Y$_2$FeC$_2$ (C2/m) was studied in r2SCAN+rVV10, where its calculated density equals 5.40 g/cm³, its formation energy with respect to competing phases equals 29 meV atom⁻¹, its cohesive energy equals 6.16 eV atom⁻¹ and its total DOS at the Fermi energy equals 0.48 per eV per atom.
Within r2SCAN+rVV10, Sc6TeSe3 (P21/m) is found to have a calculated density of 4.77 g/cm³, a formation energy with respect to competing phases of 93 meV atom⁻¹, a cohesive energy of 4.90 eV atom⁻¹ and a total DOS at the Fermi energy of 0.53 per eV per atom.
Y6GaSe2S3 (C2/m) was studied in r2SCAN+rVV10, where its calculated density equals 5.23 g/cm³, its formation energy with respect to competing phases equals 10 meV atom⁻¹, its cohesive energy equals 5.64 eV atom⁻¹ and its total DOS at the Fermi energy equals 0.34 per eV per atom.
Within r²SCAN, Pd$_6$Zn$_3$In (P2$_1$/m) is found to have a calculated density of 10.64 g/cm³, a formation energy with respect to competing phases of 24 meV atom⁻¹, a cohesive energy of 3.69 eV atom⁻¹ and a total DOS at the Fermi energy of 0.28 per eV per atom.
K2NiF4-type distrontium ruthenate (spin-unpolarized) was studied in r²SCAN, where its calculated density equals 5.96 g/cm³, its cohesive energy equals 5.36 eV atom⁻¹ and its total DOS at the Fermi energy equals 0.505 per eV per atom. In the lab, Sr2RuO4 (K2NiF4 type, I4/mmm) shows a density of 5.911 g/cm³.
Ti$_4$MoIr$_3$ (I4/mmm) was studied in r²SCAN, where its calculated density equals 12.01 g/cm³, its formation energy with respect to competing phases equals -16 meV atom⁻¹, its cohesive energy equals 6.58 eV atom⁻¹ and its total DOS at the Fermi energy equals 0.51 per eV per atom.
Within r2SCAN+rVV10, C$_4$H$_6$O$_2$N$_4$ (Cmcm) is found to have a calculated density of 1.73 g/cm³, a formation energy with respect to competing phases of 77 meV atom⁻¹ and a cohesive energy of 4.79 eV atom⁻¹.
Within r²SCAN, UPtSn (P$\bar{6}$2m) is found to have a calculated density of 13.49 g/cm³, a formation energy with respect to competing phases of 16 meV atom⁻¹, a cohesive energy of 5.55 eV atom⁻¹ and a total DOS at the Fermi energy of 0.52 per eV per atom.
Within GGA-PBEsol, Zr$_2$SiAs$_3$ (P$\bar{4}$m2) is found to have a calculated density of 6.69 g/cm³, a formation energy with respect to competing phases of -7 meV atom⁻¹ and a total DOS at the Fermi energy of 0.27 per eV per atom.
Within r2SCAN+rVV10, RbVO$_3$ (rubidium metavanadate) (Pbcm) is found to have a calculated density of 3.68 g/cm³, a formation energy with respect to competing phases of -20 meV atom⁻¹ and a cohesive energy of 5.44 eV atom⁻¹.
Y$_2$N (P$\bar{3}$m1) was studied in r²SCAN, where its calculated density equals 5.03 g/cm³, its cohesive energy equals 5.59 eV atom⁻¹ and its total DOS at the Fermi energy equals 0.418 per eV per atom.
Hf$_{18}$SiC$_{12}$O$_5$ (Cm) (spin-unpolarized) was studied in r²SCAN, where its calculated density equals 12.60 g/cm³, its cohesive energy equals 7.79 eV atom⁻¹ and its total DOS at the Fermi energy equals 0.199 per eV per atom.
HfAu (P4/nmm) was studied in r²SCAN, where its calculated density equals 16.17 g/cm³, its formation energy with respect to competing phases equals -24 meV atom⁻¹, its cohesive energy equals 5.48 eV atom⁻¹ and its total DOS at the Fermi energy equals 0.47 per eV per atom.
Cu$_{16}$In$_8$Al$_7$SbSe$_{16}$S$_{16}$ (P1) (spin-unpolarized) was studied in r2SCANh, where its calculated density equals 4.84 g/cm³.
Within r²SCAN, Mn$_5$Pd$_{10}$In$_4$Sb (R$\bar{3}$m) is found to have a calculated density of 9.79 g/cm³, a formation energy with respect to competing phases of 12 meV atom⁻¹, a cohesive energy of 4.01 eV atom⁻¹ and a total DOS at the Fermi energy of 0.40 per eV per atom.
LiTi$_3$O$_6$ (Cm) was studied in r²SCAN, where its calculated density equals 4.00 g/cm³, its formation energy with respect to competing phases equals 13 meV atom⁻¹, its cohesive energy equals 6.42 eV atom⁻¹ and its total DOS at the Fermi energy equals 0.33 per eV per atom.
CaCu2Zn9 (I41/amd) was studied in r²SCAN, where its calculated density equals 6.95 g/cm³, its formation energy with respect to competing phases equals -18 meV atom⁻¹, its cohesive energy equals 2.14 eV atom⁻¹ and its total DOS at the Fermi energy equals 0.31 per eV per atom.
Within r²SCAN, Rb$_2$TiTeO$_6$ (R3) is found to have a calculated density of 4.62 g/cm³, a formation energy with respect to competing phases of 9 meV atom⁻¹ and a cohesive energy of 4.62 eV atom⁻¹.
Within r²SCAN, La$_2$Ni$_3$Ge$_5$ (Ibam) is found to have a calculated density of 7.69 g/cm³, a formation energy with respect to competing phases of 10 meV atom⁻¹, a cohesive energy of 4.81 eV atom⁻¹ and a total DOS at the Fermi energy of 0.35 per eV per atom.
Within r²SCAN, BaCaSn (Pnma) is found to have a calculated density of 4.30 g/cm³, a formation energy with respect to competing phases of -58 meV atom⁻¹ and a cohesive energy of 3.29 eV atom⁻¹.
ordered Sc$_{3.5}$In$_{1.5}$N (Cmmm) was studied in r²SCAN, where its calculated density equals 5.11 g/cm³, its formation energy with respect to competing phases equals 34 meV atom⁻¹, its cohesive energy equals 4.86 eV atom⁻¹ and its total DOS at the Fermi energy equals 0.47 per eV per atom.
Pd$_2$SbTe (P$\bar{6}$m2) was studied in r²SCAN, where its calculated density equals 9.03 g/cm³, its formation energy with respect to competing phases equals 7 meV atom⁻¹, its cohesive energy equals 3.65 eV atom⁻¹ and its total DOS at the Fermi energy equals 0.49 per eV per atom.
MgXe$_7$I$_8$F$_{56}$ (C2/m) was studied in r2SCAN+rVV10, where its calculated density equals 4.33 g/cm³, its formation energy with respect to competing phases equals 40 meV atom⁻¹ and its cohesive energy equals 2.36 eV atom⁻¹.
Within r²SCAN, PbZr4N3 (P63/mmc) is found to have a calculated density of 8.55 g/cm³, a cohesive energy of 6.51 eV atom⁻¹ and a total DOS at the Fermi energy of 0.337 per eV per atom.